First-principles data

CuBa$_{2}$O$_{2}$I [#12]
functional: GGA-PBE
density: 4.39 g/cm³
energy above competing phases: 13 meV/atom
cohesive energy: 4.43 eV/atom

Ti Σ7(21$\bar{3}$0) GB + B + Ni
functional: GGA-PBE
boundary energy: -0.050 J/m²
work of separation: 3.41 J/m²

CaBe2P2 [P-3m1]
functional: a learned potential, on slabs that it relaxed and DFT didn't
mean surface energy of the equilibrium shape, from slabs that a learned potential relaxed and DFT didn't: 0.68 J/m²
share of the equilibrium shape on its main form of face, from slabs that a learned potential relaxed and DFT didn't: 87 %
flatness of the equilibrium shape, from slabs that a learned potential relaxed and DFT didn't: 1
elongation of the equilibrium shape, from slabs that a learned potential relaxed and DFT didn't: 1.08
sphericity of the equilibrium shape, from slabs that a learned potential relaxed and DFT didn't: 0.84

GaP with 10^17.05 magnesium dopant atoms per cubic centimetre, synthesized at 850 °C with the anion share set to 0.7
functional: VASP (PBEsol with hybrid band edges)
log10 of the holes per cm³: 17.02
acceptor level: 0.0392 eV
log10 of the compensating charge per cm³: 14.79
supersaturation: -0.383 eV

ordered GeSe$_{0.5}$S$_{0.5}$ [#11]
functional: r2SCAN+D4
density: 4.71 g/cm³
energy above competing phases: 23 meV/atom

CsAs$_{4}$O$_{6}$F [#12]
functional: HSE06+D3
energy above competing phases: 3 meV/atom

MgPt3O6 [Cmmm]
functional: r²SCAN
net moment: 0.00 μB/atom

PaO(PO4) [C2/c], interstitial H
functional: r2SCAN, against HSE06's band edges
interstitial hydrogen's donor level below the conduction-band bottom: 1.34 eV
defect's acceptor level, above the valence-band top: 4.97 eV
defect's deepest level, from the nearer band edge: 1.34 eV

thorium copper phosphide (ThCu$_{2}$P$_{2}$) [#129]
functional: r²SCAN
net moment: 0.00 μB/atom

intermetallic Li$_{3}$Pd$_{8}$Pb$_{5}$ [#221]
functional: r2SCAN+rVV10
energy of formation: -0.33 eV/atom

BN: monolayer hexagonal BN with 1 Al and 4 C added, and 1 B removed, structure 74b442
functional: our DFT code (PBEsol)
energy from the start: -0.33 eV

tetragonal ReSi$_{2}$
functional: r²SCAN
net moment: 0.00 μB/atom